Calculated properties

compound & space group & case & theory & γ_surf [J/m2] \\
\hline
tetragonal MoSi & P4/nmm & (110)-oriented surface & DFT-r2SCAN & 2.2 \\